Calculated properties

formula; symmetry; case; theory; result
Ga5AlN6; Cm; -; PET-OMat-S (machine-learned potential); formation enthalpy -0.67 eV/atom
Sb8Se3Te; P3m1; -1.2% biaxial strain in the (0001) plane; r2SCAN; calculated bandgap energy 0.00 eV